compound, symmetry, theory, result
RuWSc, "Imma, #74", MACE-MPA-0 (machine-learned potential), lowest optical phonon at the zone centre (negative if imaginary) 85.94 cm⁻¹
Pd2Ni2Co, "I4/mmm, #139", EAM (force field), lowest optical phonon at the zone centre (negative if imaginary) 94.82 cm⁻¹
CdSc2SnO6, R3, DFT-PBEsol, electron effective mass 0.40 m_e
Sn4Cd2S3Te3, P2/m, SevenNet-l3i5 (machine-learned potential), lowest optical phonon at the zone centre (negative if imaginary) -109.6 cm⁻¹